Within DFT (r2SCAN), H interstitial near the Ge(111) interface with GeO2 (distance to interface 1 = 5.8 Å, in a-GeO2, CN(O) = 1 at q = +1, CN(O) = 1 at q = -1) (remark: one site in one model; includes a wider rearrangement of the stack; the H stays a proton, with its electrons on the stack's own atoms; its depth differs with its charge; the same calculation in HSE06 missed its lab check) is found to have a U_eff = E(q+1) + E(q−1) − 2E(q) at q = 0 of -0.81 eV.

Within DFT (r2SCAN), an H atom (neighbours Ga at 1.78 Å (which has 4 O), In at 1.95 Å (4 O); nearest O at 2.36 and 2.39 Å) at interstitial H (charge -1; as H on metal; nearest metals Ga at 1.8 Å, In at 2.0 Å, In at 2.7 Å, Ga at 3.2 Å and In at 3.4 Å) in a-In-Ga-O (cation ratio In:Ga = 1:2) (remark: such values missed their lab check, which had only other elements; a learned potential made the glass; usually not the lowest form at this charge) is found to have a nuclear quadrupole coupling constant C_Q of ²H of -0.036 MHz and an electric-field-gradient (EFG) asymmetry η of 0.87.

Within DFT (r2SCAN), a Ga atom (bonded to 4 O; 2.79 Å from the defect) at an O vacancy (charge +2; the missing O was bonded to 3 Ga; nearest metals Ga at 1.9 Å, Ga at 2.6 Å, Ga at 2.8 Å, Ga at 3.0 Å and Ga at 3.0 Å) in a-Ga-Zn-O (cation ratio Ga:Zn = 5:1) (remark: not checked against measurements; a learned potential made the glass; includes a lasting rearrangement of the glass; without the cell's charged background, about 0.2 eV higher per unit of positive charge; with the core hole its sign may differ) is found to have an initial-state Ga 1s core-level binding energy shift relative to the Ga average in the defect-free film of 0.06 eV and an initial-state chemical shift of the Ga 1s XPS binding energy from the same atom's defect-free value of 0.10 eV.

An In atom (bonded to 6 O at 2.10 to 2.50 Å) in amorphous In-Ga-Zn oxide (In:Ga:Zn = 2:1:2) (defect-free, quenched sample 7) was studied in DFT (r2SCAN) (remark: such values missed their lab check, which had only other elements; a learned potential made the glass; the sign means little, as η is near 1), where its quadrupole coupling constant C_Q of ¹¹⁵In equals 145 MHz and its electric-field-gradient (EFG) asymmetry η equals 0.96.

Within HSE06-D3(BJ)//r2SCAN+rVV10, the etch step (*Si)2SnF2 → the surface without it + SnF2(g) (SnF2 leaving; once the site has reacted with 1 F2; Sn in place of the reacting Si atom) on Si(100)-(2×1), with one F on each dimer atom (1.18 nm² cell) (remark: not checked against measurements; the product is barely a minimum) is found to have a ΔEr with products still adsorbed of 1.39 eV.

Within rev-vdW-DF2, the surface reaction SiH3CH3(a) → SiH2CH3(a) + H(a) on the Si termination of Mo3Si(110) in the presence of 17.7 preadsorbed Si atoms per nm² (1.35 nm² surface supercell) (remark: this method missed its lab check on clean surfaces' barriers; the search may have missed a lower arrangement of the layer; it binds differently on the clean surface) is found to have a transition-state destabilisation relative to the clean surface, both energies referenced to the gas (positive = less stable) of 1.42 eV.

A Zn atom (bonded to 4 O at 1.90 to 2.14 Å) in a-Ga-Zn-O (cation ratio Ga:Zn = 2:1) (pristine structure from quench run 5) was studied in DFT (r2SCAN) (remark: such values missed their lab check; a learned potential made the glass), where its zinc-67 quadrupolar coupling C_Q equals 29.1 MHz and its electric-field-gradient (EFG) asymmetry η equals 0.80.

Within LAK on r2SCAN geometries, an O atom (bonded to 1 In and 2 Zn; 3.71 Å from the defect) at interstitial H (charge -1; as H on metal; nearest metals Ga at 1.6 Å, In at 2.1 Å, In at 2.9 Å, Zn at 3.4 Å and Ga at 3.7 Å) in non-crystalline In–Ga–Zn oxide with [In]:[Ga]:[Zn] = 2:1:3 (remark: such values missed their lab check; a learned potential made the glass; usually not the lowest form at this charge; includes a lasting rearrangement of the glass) is found to have a ¹⁷O C_Q of 5.13 MHz.

Within DFT (r2SCAN), a Ga atom (bonded to 5 O; 2.56 Å from the defect) at interstitial H (charge -1; as H on metal; nearest metals Ga at 1.7 Å, In at 2.0 Å, Ga at 2.6 Å, In at 3.6 Å and Ga at 3.7 Å) in a-In-Ga-O (cation ratio In:Ga = 3:1) (remark: such values missed their lab check; a learned potential made the glass; usually not the lowest form at this charge) is found to have a nuclear quadrupole coupling constant C_Q of ⁷¹Ga of -26.8 MHz and an electric-field-gradient (EFG) asymmetry η of 0.61.

Within DFT (r2SCAN), the S_O-N_O complex in beta-Ga2O3 (charge state +3, at the O site coordinated by 3 Ga at 1.84–1.94 Å) is found to have an O Bader charge averaged over 2 atoms located 4.1 Å from the center of the defect of -1.29 e and an atoms-in-molecules (AIM) charge of one gallium atom 4.5 Å from the defect's center of 1.97 e.

Within DLPNO-CCSD(T)/CBS//B3LYP-D4 plus ωB97M-V/SMD solvation, the reaction in water of the OH⁻ anion with the silicon nitride model compound Si(NH2)2(OH)-NHSiH3 to break the Si–N bond (extra explicit waters: 2, etchant: 1 M, mechanism: associative) (remark: this method missed its lab check) is found to have a G_rel of the reactant complex (RC) at 25 °C, with the infinitely separated reactants set to zero of -6.7 kJ/mol, a Gibbs free energy of the first transition state (Si-O bond formation and H transfer) relative to the separated reactants at 25 °C of 59.7 kJ/mol, a G(adduct intermediate) − G(separated reactants) at 25 °C of 16.0 kJ/mol, a ΔG‡ of TS2 (Si–N scission with 2 H transfers, 25 °C) measured from the separated reactants of 52.4 kJ/mol and a free energy of the product complex with respect to the isolated reactants at 25 °C of -31.1 kJ/mol.

Mg on Si's site next to S on O's site in alpha-quartz SiO2 (P3221) (charge +1, spin 1/2, about C1 symmetry, nucleus: O with 2 Si at 1.61 to 1.64 Å, 3.01 Å from the atom with the most spin) was studied in hybrid DFT (HSE06) (remark: this charge is never the stable one), where its oxygen-17 hyperfine interaction tensor eigenvalue closest to zero equals -11.8 MHz, its intermediate-magnitude principal value of the ¹⁷O hyperfine tensor equals -11.9 MHz, its largest-magnitude principal value of the ¹⁷O hyperfine tensor equals -18.4 MHz and its core correction A1c to the ¹⁷O Fermi-contact hyperfine coupling equals 1.26 MHz.

Within r2SCAN+rVV10, the reaction Ge-Ge + H2 → Ge-H + H-Ge of one molecule with one Ge-Ge bond in GeSe glass (at one 2.52 Å bond picked as typical, with the attacked Ge bonded to 4 Ge, and the leaving Ge to 2 Se and 2 Ge at angles of 85°, 114° and 120° to the bond) (remark: a learned potential made the glass) is found to have a change in zero-point energy on forming the prereaction complex from the gas-phase molecule and the empty glass of 0.10 eV.

Within r2SCAN on HSE06 geometries, S on O's site next to Ta on Hf's site in monoclinic HfO2 (P21/c) (charge -1, spin 1, on the O site with 3 Hf at a mean 2.08 Å, about C1 symmetry, nucleus: Hf with 7 O at 2.06 to 2.25 Å, 3.32 Å from the atom with the most spin) is found to have a ∫(ρ↑ − ρ↓) dV over the atom's Voronoi cell of 0.021 electrons.

an O vacancy near the interface of SiO2 on both polar faces of 4H-SiC (d = 0.7 Å into a-SiO2 from interface 2, 4H-SiC(000-1) C face / a-SiO2) was studied in TASK (remark: one site in one model; one charge is only metastable; the same calculation in HSE06 missed its lab check), where its (+1/0) charge transition level above the VBM of 4H-SiC equals -0.74 eV and its (0/-1) charge transition level above the VBM of 4H-SiC equals 3.55 eV.

Within HISS, a P_O center in ZnO (spin-polarized, total moment 0 μB at charge state +7 and 1 μB at charge state +6) (remark: it has rearranged away from the named sites; the same atoms are lower as another defect; an unsure charge correction; one vibration describes it poorly; such values missed their lab check) is found to have a mean number of phonons emitted (Huang–Rhys factor) on relaxing in charge state +7 from the charge +6 geometry of 76, a ħΩ (charge +7, +7/+6 configuration coordinate) of 18 meV and a ħΩ (charge +6, +7/+6 configuration coordinate) of 23 meV.

A Ni_Sn center in rutile SnO2 (most stable geometry for each charge state) was studied in hybrid DFT (HSE06) (remark: the spin is unsure; not checked against measurements), where its relaxation volume at charge -1, Fermi level at the top of the valence band equals -4.4 Å³ and its relaxation volume of the defect with charge -1, electron chemical potential at the CBM equals -13.2 Å³.

An As_Zn center in MgZnSe2 (P-4m2, no. 115) (chemically ordered alloy, elemental reservoirs (Δμi = 0 for all species)) was studied in rev-vdW-DF2 with HSE06 band edges (remark: not checked against measurements), where its midgap formation energy equals 2.35 eV and its energetically most favorable charge state, Fermi level halfway between VBM and CBM equals 1 e.

Within ωB97M-V/C-PCM//B3LYP-D4, the aqueous oxidation of the Si-H bond of SiH(SiH3)2-H (a cluster model of silicon) by H2O2 (3 further explicit waters, etchant at 1 mol/L, an alternative to the lowest path found, one-step oxidation) (remark: this method missed its lab check) is found to have a ΔG‡ at 25 °C (maximum rise in G from the reactants or any prior minimum) of 166.0 kJ/mol.

Within optB86b-vdW on r2SCAN geometries, a Li_Au center in AuAl2 (Fm-3m, no. 225) (rich limits from the elemental reference phases or the onset of spontaneous vacancy formation, neglecting secondary compound phases) (remark: not checked against measurements) is found to have a Li impurity formation energy in the Au-rich limit, referenced to bulk Li of 2.22 eV and a Li impurity formation energy in the Al-rich limit, referenced to bulk Li of 0.90 eV.

The H_i-V_Si complex in zinc-blende SiGe (ordered-alloy cell, N↑ − N↓ equivalent to 2 μB with defect charge -1 and 1 μB with defect charge -2) was studied in DD-r2SCAN (remark: the spin is unsure; such values missed their lab check), where its vertical optical emission energy, conduction band to defect, charge -1 before capture equals 0.09 eV, its vertical defect-to-conduction-band transition energy, initial charge -2 equals 0.39 eV, its Eem for hole capture at q = -2 (vertical, if radiative) equals 0.70 eV and its vertical hole photoionization energy of the defect in charge state -1 equals 1.01 eV.

An O atom (bonded to 4 Zn; 2.27 Å from the defect) at interstitial H (charge +1; as a hydroxyl; nearest metals Zn at 2.4 Å, Zn at 2.4 Å, Zn at 2.6 Å, Zn at 2.6 Å and In at 2.7 Å) in a-In-Zn-O (cation ratio In:Zn = 1:5) was studied in DFT (r2SCAN) (remark: such values missed their lab check; a learned potential made the glass), where its ¹⁷O C_Q equals 2.25 MHz and its electric-field-gradient (EFG) asymmetry η equals 0.78.

An ordered monolayer of the sulfonic acid C12H26O3S (R-SO3H → RSO3* + ½ H2, R = dodecyl) on bare Ta(110) surface (1-molecule cell, 4.35 molecules/nm²) was studied in r2SCAN+rVV10 on rev-vdW-DF2 geometries (remark: not checked against measurements), where its reaction energy per molecule relative to the uncoated surface and gas-phase molecules (negative = favorable) equals -3.61 eV and its work function of the unfunctionalized surface equals 5.01 eV.

H2 on Cp-precovered Ir(111) (2.5 Cp/nm²) (1.61 nm² surface supercell) was studied in r2SCAN+rVV10//rev-vdW-DF2 (remark: the same calculation in rev-vdW-DF2 missed its lab check on clean surfaces; the clean surface's cell may differ in width), where its adsorption energy difference from the bare surface (positive if weaker) equals -0.06 eV.